Simulation summary

monoclinic Sn₄TeSe₃ (space group No. 6)
functional: HSE06
calculated least direct gap: 1.20 eV
calculated band gap with spin-orbit coupling: 0.76 eV

tetragonal Ti-Pd-Bi compound Ti₂Pd₉Bi (space group No. 123)
functional: r²SCAN
density: 11.20 g/cm³
energy above competing phases: 13 meV/atom
cohesive energy: 4.55 eV/atom
states at Fermi level: 0.42 per eV per atom

Sr8Y3BiCu8Nb4O32 (space group P1)
functional: r2SCAN+U
magnetic moment: 0.0 μB per atom

monoclinic BeSiAsP (space group No. 9)
functional: HSE06
magnetic moment: 0.0 μB per atom

orthorhombic W-Mo-Rh compound W₁₅MoRh₄₈ (space group No. 42)
functional: r²SCAN
bulk modulus: 312 GPa

triclinic Ga₁₈O₁₈(AsO₄)₅(PO₄) (space group No. 1)
functional: r2SCANh
formation energy: -1.9 eV per atom

tetragonal TmNi₂Ge₂ (thulium nickel germanide) (space group No. 139)
functional: r²SCAN
volume: 16 Å³ per atom

orthorhombic K₃NbTe₄ (potassium niobium telluride) (space group No. 62)
functional: HSE06
calculated least direct gap: 1.75 eV

Ca48Ge7MoO64 (space group Fm-3m)
functional: HSE06
calculated band gap: 2.1 eV

orthorhombic Zr-Rh-Ga compound Zr₂Rh₅Ga (space group No. 55)
functional: r²SCAN
density: 10.43 g/cm³
energy above competing phases: -61 meV/atom
cohesive energy: 6.08 eV/atom
states at Fermi level: 0.55 per eV per atom

monoclinic CrGe₈As₇Te₂₀ (space group No. 8)
functional: r2SCAN+rVV10
remark: the magnetic order is undecided
largest atomic moment: 3.21 μB
magnetisation: 0.04 T
lead of parallel spins over the best other order: 0.0 meV per magnetic atom

orthorhombic MgSiN2 (space group Pna21)
functional: DD-RSH-CAM
calculated band gap by DD-RSH-CAM: 6.47 eV
measured: band gap 5.6 eV (X-ray emission and absorption)